Computed values

fluorinated m-HfO2(-111) at a coverage of 18.3 F atoms nm⁻², surface F atom (bonded to 2 Hf; 1.4 Å below the adsorbate-free surface's top heavy atom) beside intact adsorbed Ta(NMe2)5, 0.76 nm⁻² coverage | r2SCAN+rVV10 (remark: the surface is metastable, as it has a lower form; a bond of the surface opens) | F-Hf bond length (min): 2.04 Å | maximum bond distance r_max(F–Hf): 2.15 Å
OH-terminated α-cristobalite SiO2(101) bearing 4.9 single Si–OH groups per square nanometer, C atom (in C8H17CoN2; bonded to H, N and 2 C; one of 2 alike) of the adsorbed product of the step O-H* + Co(iPr-amd)2 → O-Co(iPr-amd)* + HiPr-amd (iPr-amd = N,N'-diisopropylacetamidinato), 0.61 nm⁻² coverage | r2SCAN ΔSCF on r2SCAN+rVV10 geometries (remark: its lab check passed, but had no case like this; the product may have lower forms) | BE(C 1s) relative to E_vac of the surface prior to adsorption (single-line experimental calibration): 291.04 eV